Simulation summary

Task: estimate the PBE+U result for CaGdPtSi3 in Fmmm.
Answer: formation energy -0.88 eV per atom

Q: What does r2SCAN give for Ta2NbC3 in P-3m1 (remark: doubtful: it includes the strain energy of another functional's geometry)?
A: The formation energy is -0.73 eV per atom.

Task: estimate the MACE-MPA-0 (machine-learned potential) result for PdCo3 in Cmmm.
Answer: formation energy 0.10 eV per atom

Task: estimate the SevenNet-0 (machine-learned potential) result for HfSi4Ge5 in I-4m2.
Answer: formation energy 0.13 eV per atom